Simulation summary

According to r²SCAN+rVV10, CuH4O4Zn in P2_1, monoclinic has a D_calc of 3.94 g/cm³, a signed distance to the hull of all other phases (positive above) of 33 meV/atom and an E_coh per atom of 3.76 eV per atom.